First-principles data

We ran rev-vdW-DF2 on the dissociation of adsorbed CHCCHCCHCHO into adsorbed CHCCHCCHCO and H on Ru(0001) and found that its breaking C-H bond distance at the TS is 1.50 angstrom, its TS imaginary mode frequency with a frozen slab (absolute value) is 673 cm-1, its net Bader charge of the adsorbate at the transition state is -1.37 e and its ZPE correction to the forward barrier is -0.09 eV.